{"formula": "the gas-phase abstraction Nb(CH3)3Cl2 + H → Nb(CH2)(CH3)2Cl2 + H2", "xc": "PW6B95-D3(BJ)//ωB97X-D3(BJ)", "remark": "the same calculation in ωB97M-V missed its lab check on activation energies", "ΔH‡ (298 K, doublet path, vs. separated reactants) [kJ/mol]": 13.7}
{"formula": "HfZrO4", "sg": "Pc, no. 7", "case": "zirconium-site lanthanum paired with a missing oxygen atom, polar orthorhombic phase, Hf and Zr in alternate (001) planes, charge 0, spin 1/2, on the O site with 1 Hf and 2 Zr at a mean 2.11 Å, about C1 symmetry, nucleus: O with 2 Zr at 2.11 to 2.34 Å and 2 Hf at 2.16 to 2.20 Å, 2.2 Å from the atom with the most spin", "xc": "PBEsol on HSE06 geometries", "isotropic part of the ¹⁷O hyperfine tensor [MHz]": -11.4, "uniaxial hyperfine constant b of the oxygen-17 nucleus (A∥ = a + 2b) [MHz]": -4.88, "¹⁷O quadrupole coupling constant [MHz]": -0.83, "integrated spin magnetization in the atom's Voronoi volume [electrons]": 0.077}
{"formula": "gaseous CdO", "case": "name: cadmium monoxide", "xc": "binary-encounter-Bethe (BEB) theory on G0W0 levels//ωB97X-D3(BJ)", "remark": "this method missed its lab check; spin-contaminated", "maximum total EI cross section [Å²]": 6.54}
{"formula": "orthorhombic Hf0.5Zr0.5O2(100) on amorphous SiO2", "case": "Hf atom (bonded to 5 O at 1.94 to 2.16 Å; 2.3 Å from the defect's centre; 1.0 Å into the orthorhombic Hf0.5Zr0.5O2 from the interface) at an O vacancy (charge +2; 0.6 Å into the amorphous SiO2 from the interface) in a stack", "xc": "PBEsol ΔSCF on HSE06 geometries", "remark": "atoms' shifts narrowly missed their lab check; one small model of the interface; the alloy is an ordered stand-in; includes a wider rearrangement of the stack; atoms move off their sites; the frozen core made Hf's shifts 21% too large in test molecules", "Hf 4f chemical shift relative to the same atom in the absence of the defect [eV]": 0.06, "initial-state Hf 4f binding energy shift relative to the same atom in the defect-free structure [eV]": 0.03, "final-state relaxation contribution to the Hf 4f BE shift vs. the same atom with no defect [eV]": 0.03}
{"formula": "a free-standing (101) film of 6 cation layers cut from tetragonal (P42/nmc) HfO2", "case": "indexed on a 3.6 × 3.6 × 5.2 Å cell, bare, doped with 2 Sm for Hf and 1 O vacancy per 45 Å² cell, dopants in the second cation layer", "xc": "r2SCAN+rVV10", "remark": "not checked against measurements; the doped film is only metastable", "dopant-induced mean bond-vector change of cation layer 1 (layers counted from the face near the dopants) [Å]": 0.52, "dopant-induced mean bond-vector change of cation layer 2 (layers counted from the face near the dopants) [Å]": 0.37, "dopant-induced mean bond-vector change of cation layer 3 (layers counted from the face near the dopants) [Å]": 0.15, "dopant-induced mean bond-vector change of cation layer 4 (layers counted from the face near the dopants) [Å]": 0.07, "dopant-induced mean bond-vector change of cation layer 5 (layers counted from the face near the dopants) [Å]": 0.04, "dopant-induced mean bond-vector change of cation layer 6 (layers counted from the face near the dopants) [Å]": 0.02}
{"formula": "initially bare W(110), then modified (added Cl: 14.2 per nm²)", "case": "recoil ejection of Cl from the surface, kick along the outward normal to the Cl atom, which has 1 Cl-W bond to the surface and is outermost, 0.85 nm² cell at 0 K", "xc": "r2SCAN molecular dynamics", "remark": "this method missed its lab check on differences between elements' cohesive energies", "Eth for recoil ejection [eV]": 4.52, "Eth(recoil)/E_removal(frozen atoms)": 1.13}
{"formula": "bare Ti(0001) slab", "case": "surface Ti atom (bonded to 9 Ti, and to Cl and Hf of the adsorbate; 0.1 Å above the adsorbate-free surface's top heavy atom; one of 4 alike) beside reacted HfCl4 (split into Cl2Hf (on Ti) and 2 × Cl (on Ti)), adsorbate coverage of 0.84 per nm²", "xc": "r2SCAN+rVV10", "remark": "other products may be lower", "length of the shortest titanium–titanium bond [Å]": 2.72, "max. Ti-Ti bond distance [Å]": 3.11, "d(Ti–Cl_ads) [Å]": 2.49, "d(Ti–Hf_ads) [Å]": 3.29}
{"formula": "a-SiOCN containing 11 at.% H (Si40O40N18C10H14 cell)", "case": "reaction Si-C + CH3OH → Si-OCH3 + H-C of one molecule with one Si-C bond, at a typical Si–C linkage of 1.84 Å, target Si bonded to 1 O and 3 C, leaving C to 2 H and 2 Si, with Si–C–X angles of 105°, 109° and 114°", "xc": "PBE0-D3(BJ) on r2SCAN+rVV10 geometries", "remark": "not checked against measurements; the glass is a bond-switching model", "energy of the pre-reaction complex relative to the gas-phase molecule and the bare glass [eV]": -0.80}
{"formula": "gaseous As(iPr)3", "case": "name: triisopropylarsine", "xc": "binary-encounter-Bethe (BEB) theory on G0W0 levels//ωB97X-D3(BJ)", "remark": "not checked against measurements", "total electron impact ionisation cross-section at 70 eV [Å²]": 31.9, "total electron impact ionisation cross-section at 100 eV [Å²]": 30.5, "total electron impact ionisation cross-section at 200 eV [Å²]": 23.6, "total electron impact ionisation cross-section at 500 eV [Å²]": 13.5, "total electron impact ionisation cross-section at 1000 eV [Å²]": 8.13}
{"formula": "the reaction NbF5* → NbF4* + F* on Si-terminated NbSi2(10-12) precovered with 9.8 H per nm²", "case": "1.53 nm² cell", "xc": "rev-vdW-DF2", "remark": "the layer rearranges into a higher form than its reference, and a lower one may exist", "TS Nb···F distance (bond cleavage) [Å]": 2.96, "imaginary frequency of the transition state (magnitude, rigid slab) [cm^-1]": 51, "net atomic Bader charges summed over the adsorbate in the transition state [e]": -1.61, "ΔE_ZPE‡ for the forward reaction [eV]": -0.01}
{"formula": "the gas-phase reaction NH3 + SiCl(OSiH3)3 → HCl + Si(NH2)(OSiH3)3", "case": "second reactant: a molecular model of a chloride; surface modeled: silica", "xc": "transition-state theory with Eckart tunneling on PBE0-D3(BJ)//ωB97X-D3(BJ)", "remark": "not checked against measurements", "log10 k at 100 °C (high-pressure limit, k in cm³ molecule⁻¹ s⁻¹)": -19.7, "log10 k at 200 °C (high-pressure limit, k in cm³ molecule⁻¹ s⁻¹)": -18.6, "log10 k at 300 °C (high-pressure limit, k in cm³ molecule⁻¹ s⁻¹)": -17.8, "log10 k at 400 °C (high-pressure limit, k in cm³ molecule⁻¹ s⁻¹)": -17.2}
{"formula": "A-type La2O3", "case": "lanthanum-site germanium paired with lanthanum-site germanium, charge -2, on the O site with 4 La at 2.37 to 2.45 Å, atom: O with 1 Ge at 1.83 Å and 2 La at 2.35 to 2.46 Å, part of the defect", "xc": "r2SCAN ΔSCF", "remark": "such values missed their lab check", "O 1s binding energy minus its site-averaged value in the defect-free lattice [eV]": 0.12, "initial-state contribution to the O 1s core-level shift relative to the average over O sites in the perfect crystal [eV]": 0.04, "final-state relaxation contribution to the O 1s BE shift from the perfect-lattice O site average [eV]": 0.08}
{"formula": "amorphous In-Zn oxide (In:Zn = 1:2)", "case": "Zn atom (neighbours O at 1.98, 2.01 and 2.13 Å; H at 1.66 Å; nearest metal In at 2.72 Å; 1.66 Å from the defect) at an O vacancy with one H 2.5 Å away (charge -1; as H on metal; the missing O was bonded to 1 In and 3 Zn; the metals nearest to the vacant site are In at 1.6 Å, Zn at 1.8 Å, Zn at 1.8 Å, Zn at 2.1 Å and In at 3.4 Å)", "xc": "LAK on r2SCAN geometries", "remark": "such values missed their lab check; a learned potential made the glass; it may ionize in a larger cell; metals trap two of the electrons, and in HSE06 such forms are almost never as stable as charge +1", "⁶⁷Zn NQCC (C_Q) [MHz]": 19.0, "quadrupole asymmetry parameter η": 0.88}
{"formula": "the aqueous cleavage of the Si-N bond of SiF2-NH in the ring SiF2NH(SiH2NH)3 (a cluster model of silicon nitride) by water (helped by H3PO4)", "case": "3 further explicit waters, etchant at 1 mol/L, associative path", "xc": "ωB97M-V/SMD//B3LYP-D4", "remark": "this method missed its lab check; ωB97M-V's Si-N barriers are far below those from measured etch rates", "gas-phase ΔEel part of the activation Gibbs energy at 25 °C [kJ/mol]": 115.9, "continuum solvation contribution to ΔG‡ at 25 °C [kJ/mol]": -31.1, "ΔZPE term of the free-energy barrier ΔG‡ at 25 °C [kJ/mol]": -3.4, "thermal correction to ΔH‡ at 25 °C (ZPE not included) [kJ/mol]": 0.5, "contribution of the entropy of activation to ΔG‡ at 25 °C (−TΔS‡) [kJ/mol]": -1.6}
{"formula": "the gas-phase abstraction SiH(N(CH3)2)3 + F → SiH(N(CH2)(CH3))(N(CH3)2)2 + HF", "xc": "r2SCAN-D4//ωB97X-D3(BJ)", "reaction enthalpy ΔHr (298 K) [kJ/mol]": -193.3}
{"formula": "wurtzite GaN", "case": "gallium-site lithium paired with lithium in an interstitial position, charge 0, spin 1/2, about Cs symmetry, nucleus: Ga with 4 N at 1.94 to 1.95 Å, 4.36 Å from the atom with the most spin, mean of 2 alike", "xc": "HSE06 hybrid DFT", "remark": "the isotropic part lacks core polarization", "A_iso(⁶⁹Ga) [MHz]": -10.3, "axial hyperfine coupling constant b of ⁶⁹Ga (with A∥ = a + 2b) [MHz]": 1.01}
{"formula": "4H-SiC", "sg": "P63mc", "case": "N on C's site next to a vacancy of Si, on the hexagonal site of C and the quasi-cubic site of Si, net spin 1 μB at charge 0 and 2 μB at charge -1", "xc": "HISS", "remark": "may be a broken-symmetry spin state; this method missed its lab check", "(0/-) CTL above the VBM [eV]": 1.93, "(0/-) CTL below the CBM [eV]": 1.75}
{"formula": "Zr", "sg": "P63/mmc, no. 194", "case": "lithium diffusing by the vacancy mechanism, on the Zr sublattice, in a pair with one Zr vacancy", "xc": "RPBE on r2SCAN geometries", "remark": "the same calculation in r2SCAN missed its lab check on differences between solutes", "diffusion activation energy at the equilibrium vacancy concentration [eV]": 2.56, "activation energy of diffusion at a fixed vacancy concentration [eV]": 0.51}
{"formula": "Hf(HBr)(NH)Br3* → Hf(NH)Br3* + HBr* on Hf/N-terminated HfN(100)", "xc": "r2SCAN+rVV10//rev-vdW-DF2", "remark": "the same calculation in rev-vdW-DF2 missed its lab check; freeing the products takes more than this barrier; only an estimate, as no saddle converged; a reactant or product has no intact minimum", "barrier height from the adsorbed reactant to the transition state [eV]": 0.32}
{"formula": "amorphous Ga2O3", "case": "reaction Ga-O + HCl → Ga-Cl + H-O of one molecule with one Ga-O bond, at one 1.84 Å bond picked for a low transition state, with the attacked Ga bonded to 4 O, and the leaving O to 3 Ga at angles of 94° and 118° to the bond", "xc": "r2SCAN+rVV10", "remark": "this method missed its lab check on reaction energies; a learned potential made the glass; other bonds change too; the search is unsure in glasses with a metal; the molecule splits at another bond first; the attacked bond doesn't fully break", "Gibbs free energy of reaction at 25 °C with each gas at 1 bar [eV]": 0.07, "Gibbs free energy of reaction at 400 °C with each gas at 1 bar [eV]": 0.65, "Gibbs free energy of reaction at 900 °C with each gas at 1 bar [eV]": 1.41}
{"formula": "amorphous In-Ga oxide (In:Ga = 1:5)", "case": "13 O atoms (those within 4 Å of the defect) at an O vacancy holding one H (charge -1; as H on metal; the missing O was bonded to 3 Ga; nearest metals Ga at 1.4 Å, Ga at 1.9 Å, Ga at 2.0 Å, Ga at 3.2 Å and Ga at 3.5 Å)", "xc": "r2SCAN meta-GGA", "remark": "not checked against measurements; a learned potential made the glass; metals trap two of the electrons, and in HSE06 such forms are almost never as stable as charge +1; without the cell's charged background, about 0.2 eV higher per unit of positive charge", "average initial-state O 1s BE shift vs. the same atoms in the defect-free cell [eV]": -0.07}
{"formula": "surface-hydroxylated m-ZrO2(-111) (4.5 OH_br/nm²)", "case": "C atom (in C6H18N3Ti; bonded to 3 H and N; one of 6 alike) of the adsorbed product of the step O-H* + Ti(NMe2)4 → O-Ti(NMe2)3* + HNMe2, adsorbate coverage of 0.75 per nm²", "xc": "r2SCAN ΔSCF on r2SCAN+rVV10 geometries", "remark": "not checked against measurements; the product may have lower forms", "carbon 1s core-level binding-energy shift relative to C bonded to 3 H and N in gaseous Ti[N(CH3)2]4, mean of 8 atoms of this kind [eV]": -0.84, "initial-state part of the C 1s shift (relative to C bonded to 3 H and N in gaseous Ti(NMe2)4, a mean over 8 such atoms) [eV]": 0.29, "final-state (screening) part of the C 1s shift (relative to C bonded to 3 H and N in gaseous Ti(NMe2)4, a mean over 8 such atoms) [eV]": -1.13}
{"formula": "short-circuited W(110)/Hf0.5Zr0.5O2(001)/W(110) capacitor with a polar Pca2_1 film", "case": "8 cation planes thick, ordered alloy, bcc W strained to fit the film, abrupt single-domain model, polarization counted from cubic fluorite, with 1/2 O removed and 1/2 F added for each outermost cation at its top interface, polarized toward the top interface", "xc": "RPBE on r2SCAN+rVV10 geometries", "remark": "not checked against measurements", "electron barrier shift ΔΦe at the upper interface (nonstoichiometric minus stoichiometric) [eV]": -0.12}
{"formula": "Ge adatom on bare RuAl(110)", "xc": "r2SCAN+rVV10", "remark": "not checked against measurements; the slab's magnetism may be an artefact", "E_ads (vs. isolated atom, negative = bound) [eV]": -5.280}
{"formula": "α-quartz SiO2", "sg": "P3221", "case": "Al on Si's site next to Sn on Si's site, net spin 2 μB at charge +1 and 1 μB at charge 0, in a metastable form at charge 0", "xc": "HSE06 hybrid DFT", "remark": "from an extrapolated curve; such barriers missed their lab check, and real ones can be far lower", "classical barrier for hole capture at charge state 0 (configuration-coordinate diagram) [eV]": 0.19, "Marcus-theory energy barrier to hole capture, initial charge 0 [eV]": 0.21}
{"formula": "zircon-type HfSiO4", "case": "silicon-site gold", "xc": "r2SCAN with HSE06 band edges", "zero-phonon transition energy for hole capture by the q = -2 defect [eV]": 3.63, "structural relaxation energy after a defect of charge -2 captures a hole [eV]": 0.94, "average phonon energy ⟨ħω⟩ for hole trapping at a defect of charge -2 [meV]": 64, "classical barrier height Eb for nonradiative h⁺ capture at q = -2 [eV]": 1.94, "spectral width of the emission at T = 300 K (h⁺ capture, initial q = -2) [eV]": 0.63}
{"formula": "ZrO2:Mg,W (3.12 and 3.12 cat%, respectively) in the monoclinic P21/c phase", "case": "zero pressure, one Zr30MgWO64 SQS", "xc": "HSE06 on r2SCAN+rVV10 geometries", "remark": "not checked against measurements", "E − E_Pca2_1 [meV per formula unit]": -59.4}
{"formula": "(0001) twin boundary in WC-type TaN", "case": "tension normal to the boundary at 0 K, lateral lattice fixed, 16-site bicrystal, minimum width 2.9 Å, boundary spacing 11 Å, 520 eV cutoff", "xc": "r2SCAN meta-GGA", "remark": "not checked against measurements; usually a few % past an instability", "theoretical tensile strength from the maximum of the normal stress–strain curve [GPa]": 83.6}
{"formula": "baddeleyite-type HfO2", "case": "hafnium-site lanthanum paired with hafnium-site tungsten, charge +2, spin 1/2, about C1 symmetry, nucleus: Hf with 7 O at 2.01 to 2.56 Å, 2.56 Å from the atom with the most spin", "xc": "HSE06 hybrid DFT", "remark": "the isotropic part lacks core polarization", "¹⁷⁷Hf principal hyperfine coupling constant (smallest in magnitude) [MHz]": -19.2, "intermediate-magnitude principal value of the ¹⁷⁷Hf hyperfine tensor [MHz]": -19.8, "¹⁷⁷Hf principal hyperfine coupling constant (largest in magnitude) [MHz]": -22.2}
{"formula": "rutile GeO2", "sg": "P42/mnm, no. 136", "case": "germanium-site copper, charge +1, spin 2, about C2v symmetry, nucleus: Cu with 6 O at 1.90 to 1.98 Å, part of the defect and with the most spin", "xc": "PBEsol on HSE06 geometries", "remark": "transition-metal guests' couplings missed their lab check; not a gapped ground state in this method; the orbital term is left out, and may be large", "dipolar ⁶³Cu hyperfine coupling A_dip (A∥ = A_iso + 2A_dip) [MHz]": -10.1}
{"formula": "a Ge dangling bond (backed by two Si and one Ge) near the interface of SiO2 on relaxed Si0.5Ge0.5(001)", "case": "0.9 Å into the Si0.5Ge0.5 from interface 1, total charge 0, reaction: Ge-H + HF → Ge-F + H2", "xc": "r2SCAN + transition-state theory with a kT/h prefactor", "remark": "one path at one site in one model; not checked against measurements", "lg(kf/s⁻¹), ZPE-corrected, at 125 °C": -8.0, "lg(kf/s⁻¹), ZPE-corrected, at 400 °C": 0.8, "decadic logarithm of the ZPVE-corrected rate constant of the reverse reaction in s⁻¹ at 125 °C": 2.2, "decadic logarithm of the ZPVE-corrected rate constant of the reverse reaction in s⁻¹ at 400 °C": 6.8}
{"formula": "subsurface interstitial H under the Si-terminated TaSi2(10-12) surface", "case": "the most weakly bound atom of an adsorbed layer of 9.8 H atoms/nm² (10 per cell), with the others left on the surface, most stable site 2.15 to 4.3 Å deep", "xc": "rev-vdW-DF2", "frozen-host frequency of the lowest-lying of the three vibrational modes of the hydrogen atom [cm^-1]": 540, "H vibrational frequency (second highest of three modes, frozen lattice) [cm^-1]": 1099, "wavenumber ν̃ of the highest of three localised hydrogen vibrations in a static lattice [cm^-1]": 1465}